Computed values

Task: estimate the r²SCAN, from the elastic constants result for MgBe2V2O8 (P-3).
Answer: longitudinal sound speed of a polycrystal 7.85 km/s, shear sound speed of a polycrystal 4.28 km/s and Debye temperature from the elastic constants 633 K

Q: What does HSE06 give for zinc phosphorus triselenide (R-3, no. 148)?
A: The calculated least direct gap is 2.37 eV.

Task: estimate the r2SCAN result for Rh2Al9 (P21/c).
Answer: energy of formation -0.52 eV/atom

Q: What does r²SCAN, of the electrons alone, at long wavelengths give for CsCdAsO4 (Cc, no. 9)?
A: The refractive index is 1.690 and the birefringence is 0.029.

Task: estimate the r2SCAN result for YTiNbO6 (Cm).
Answer: density 4.65 g/cm³, energy above competing phases 31 meV/atom and cohesive energy 6.97 eV/atom

Q: What does r²SCAN+rVV10 give for KMn2SbSe (C2/m, no. 12)?
A: The holes' distance to the next band at their edge is 0.71 eV, the electrons' least distance to the next band, among the states near their edge is 0.06 eV and the holes' least distance to the next band, among the states near their edge is 0.30 eV.

Q: What does r²SCAN with independent particles and HSE06's gap, at 589 nm give for K2SnO3 (Pnma) (gap: HSE06, wavelength: 589, thickness: 500)?
A: The refractive index at 589 nm, if that lies below the direct gap is 1.75 and the birefringence at 589 nm, if that lies below the direct gap is 0.039.

Q: What does r2SCAN give for Cs2AlH5 (P4/mmm, no. 123)?
A: The density is 3.11 g/cm³, the energy above competing phases is 9 meV/atom and the cohesive energy is 2.40 eV/atom.

Task: estimate the vdW-DF-cx result for Hg3SiS2F6 (P-3m1).
Answer: energy of formation -1.81 eV/atom

Task: estimate the r²SCAN+rVV10 result for In2AsSeI (P3m1).
Answer: energy of formation -0.51 eV/atom

Q: What does r2SCAN give for Ra3BaPt2 (R3m) (wavelength: 633, thickness: 10)?
A: The yellowness b* is 11, the chroma C* is 11, the share of sunlight that a flat surface absorbs is 56 %, the transmittance of daylight through a film 10 nm thick is 56 %, the width of the hyperbolic range of photon energy is 0.00 eV and the contrast of the reflectance between polarisations at 633 nm is 1 points.

Q: What does r2SCAN give for Zr2PTe2 (R-3m, no. 166)?
A: The energy of formation is -1.28 eV/atom.

Task: estimate the r²SCAN+rVV10 result for Nb2S4IBr3 (Cm, no. 8).
Answer: density-of-states mass of the electrons 2.50 mₑ, electron mass in the lightest direction 0.95 mₑ, electron mass in the heaviest direction 4.69 mₑ, electrons' distance to the next band at their edge 0.40 eV, density-of-states mass of the holes 3.60 mₑ and hole mass in the lightest direction 0.30 mₑ

Q: What does r2SCAN give for Sc3Fe3SiAs2 (P-62m, no. 189)?
A: The net moment is 0.25 μB/atom.

Q: What does PBEsol give for SnNb2CCl2 (P-3m1, no. 164)?
A: The net moment is 0.00 μB/atom.

Q: What does HSE06 give for Aurivillius-phase SrBi2Ta2O9 (Cmc21)?
A: The calculated least direct gap is 3.76 eV.
When SrBi2Ta2O9 (Cmc21) is measured, the band gap is 3.94 eV (photoconductivity).

Task: estimate the PBEsol, with HSE06's band energies result for NaLiO2 (P63/mmc, no. 194) (carriers: electrons).
Answer: electrons' density-of-states mass on HSE06's bands 0.64 mₑ

Q: What does r2SCAN give for BaSb2O4 (P21/m)?
A: The calculated band gap is 3.42 eV.

Q: What does DD-RSH-CAM with spin-orbit coupling give for KCd4P3 (R-3m, no. 166)?
A: The calculated excess of the least direct gap over the band gap by DD-RSH-CAM is 0.00 eV.

Q: What does a calculation of effective masses (r²SCAN on HSE06's structure, without spin-orbit coupling) give for copper monoiodide (P-3m1, no. 164)?
A: The mean hole mass is 2.33 mₑ, the density-of-states mass of the electrons is 0.28 mₑ, the electron mass in the lightest direction is 0.27 mₑ, the electron mass in the heaviest direction is 0.30 mₑ, the electrons' distance to the next band at their edge is 0.87 eV and the density-of-states mass of the holes is 4.67 mₑ.
In the lab, CuI (γ, F-43m) shows a hole mass of 1.4 m_e. In the lab, CuI (γ, zincblende, F-43m) shows an electron mass of 0.3 m_e.

Q: What does r2SCAN give for Sc3Ga5O12 (Pc, no. 7)?
A: The calculated band gap is 4.11 eV.

Task: estimate the PBEsol result for chromium disilicide (I4/mmm, no. 139).
Answer: net moment 0.00 μB/atom

Task: estimate the r²SCAN+rVV10 result for Cd2GeSiAs4 (I-4) (temperature: 300, grain: 50).
Answer: share of the lattice thermal conductivity in r2SCAN with dispersion forces at 300 K that is left in grains of 50 nm 32 %

Q: What does r2SCAN give for CaSO4·2H2O gypsum?
A: The energy of formation is -1.72 eV/atom.
In the lab, it shows a formation enthalpy of -2022.6 kJ/mol for CaSO4(H2O)2 (selenite (gypsum), single crystal, 298 K).

Task: estimate the r2SCAN result for BaPb2BrF5 (P4/nmm).
Answer: net moment 0.00 μB/atom

Task: estimate the optB86b-vdW result for NaZnP (P4/nmm, no. 129).
Answer: volume 18.6 Å³/atom

Q: What does PBEsol, for the best-conducting or the mean polarisation give for Pt6In2B (Fm-3m) (wavelength: 633, thickness: 10)?
A: The energy of the lowest plasmon for the best-conducting or the mean polarisation is 18.14 eV.

Task: estimate the Boltzmann equation in PET-MAD, on a structure that the potential relaxed and DFT didn't result for BaB2S4 (I422, no. 97) (temperature: 300).
Answer: share of the lattice thermal conductivity that is tunnelling between modes at 300 K by the Boltzmann equation in a learned potential 2 %, share of the heat-carrying phonons' scattering that is by four-phonon collisions at 300 K by the Boltzmann equation in a learned potential 7 % and free path beyond which half of the heat is carried at 300 K by the Boltzmann equation in a learned potential 25.2 nm

Q: What does r²SCAN, from the Fermi surface give for Pd3TlPbS2 (R-3m)?
A: The mean plasma frequency is 2.64 eV.

Q: What does r²SCAN+rVV10 give for BiSbS2I2 (Pmn21, no. 31)?
A: The energy of formation is -0.44 eV/atom.

Task: estimate the r²SCAN+rVV10 result for UNbVO8 (P-1, no. 2).
Answer: density 5.78 g/cm³, energy above competing phases 53 meV/atom and cohesive energy 6.55 eV/atom

Task: estimate the time-dependent r²SCAN result for VCr2C2 (Cmcm, no. 63).
Answer: main peak of electron energy loss by TDDFT 25.7 eV